Computed values

r²SCAN+rVV10 predicts that Zn3GaS4Cl (Cmc21) has a cell volume per atom of 21.0 Å³/atom.
r²SCAN+U predicts that GdAlTiO5 (Pbam) has a bulk modulus K of 187 GPa.
r²SCAN+rVV10 predicts that r-BN (R3m) has a formation energy from the elements of -1.41 eV atom⁻¹. Experiment gives BN (R3m) a formation enthalpy of -247.6 kJ/mol (r-BN (rhombohedral), 298 K, derived from measured w-BN to r-BN transformation enthalpy, transformation enthalpy calorimetry).
r²SCAN, with faces that a learned potential relaxed and DFT didn't gives RbCuGaSb2O8 (P42/m) a 5 nm particle formation energy from slabs optimized with a machine learning potential rather than DFT of -1.517 eV atom⁻¹.
HSE06 gives Na3SrTaO5 (P-1) a calculated Eg (direct) of 5.70 eV.
r²SCAN predicts that In4B9N13 (P-6m2) has a density of 4.04 g/cm^3, an energy relative to the most stable decomposition products of 78 meV per atom and a cohesive energy Ec of 5.81 eV atom⁻¹.
r²SCAN predicts that Ca3AlAs3 (Pnma) has a net spin moment of 0.00 Bohr magnetons per atom.
r²SCAN+rVV10 gives Pb9Bi8Te9 (Amm2) (no spin) a formation energy from the elements of -0.31 eV atom⁻¹.